Calculated properties

In experiments on HO4RbS (orthorhombic), the refractive index is 1.473 (at 589 nm). Within r2SCAN shifted to the HSE06 gap, monoclinic HO4RbS [P21/c] is found to have a static refractive index n(0) of 1.51, a high-frequency relative permittivity of 2.28, a 589 nm refractive index of 1.52, a Δn (long-wavelength limit) of 0.020, a birefringence at 589 nm of 0.021 and a νd of 87. monoclinic Li2MgO4Si [P21/c] was studied in r2SCAN shifted to the HSE06 gap, where its static refractive index n(0) equals 1.57, its high-frequency relative permittivity equals 2.48, its 589 nm refractive index equals 1.59, its Δn (long-wavelength limit) equals 0.007, its birefringence at 589 nm equals 0.007 and its νd equals 71. Within r2SCAN+rVV10 shifted to the HSE06 gap, C12H34N2Nd2O26P4 [P-1] is found to have a static refractive index n(0) of 1.58, a high-frequency relative permittivity of 2.50, a 589 nm refractive index of 1.60, a Δn (long-wavelength limit) of 0.049, a birefringence at 589 nm of 0.052 and a νd of 66. Experiment gives NaAl(AsO4)F (C2/c) a refractive index of 1.673 (durangite, at 589 nm) and a size of the birefringence of 0.05 (durangite, single crystal, at 589 nm). NaAl(AsO4)F [C2/c] was studied in r2SCAN shifted to the HSE06 gap, where its static refractive index n(0) equals 1.63, its high-frequency relative permittivity equals 2.65, its 589 nm refractive index equals 1.64, its Δn (long-wavelength limit) equals 0.026, its birefringence at 589 nm equals 0.027 and its νd equals 68. Within r2SCAN shifted to the HSE06 gap, monoclinic As2CsK3O5 [Cm] is found to have a static refractive index n(0) of 1.73, a high-frequency relative permittivity of 2.99, a 589 nm refractive index of 1.77, a Δn (long-wavelength limit) of 0.087, a birefringence at 589 nm of 0.104 and a νd of 26. Within r2SCAN+U shifted to the HSE06 gap, monoclinic AgO11P3V2 [C2/c] is found to have a static refractive index n(0) of 1.80, a high-frequency relative permittivity of 3.25, a 589 nm refractive index of 1.84, a Δn (long-wavelength limit) of 0.089, a birefringence at 589 nm of 0.114 and a νd of 21. Within r2SCAN+rVV10 shifted to the HSE06 gap, monoclinic H4O5S [P21/c] is found to have a static refractive index n(0) of 1.53, a high-frequency relative permittivity of 2.34, a 589 nm refractive index of 1.54, a Δn (long-wavelength limit) of 0.058, a birefringence at 589 nm of 0.059 and a νd of 90. Within r2SCAN+rVV10 shifted to the HSE06 gap, CaTe2 [I4/mcm] is found to have a static refractive index n(0) of 3.10, a high-frequency relative permittivity of 9.61, a 589 nm refractive index of 4.15, a Δn (long-wavelength limit) of 0.859, a birefringence at 589 nm of 1.654 and a photon energy at which the direct absorption coefficient reaches 1 μm⁻¹ of 1.93 eV.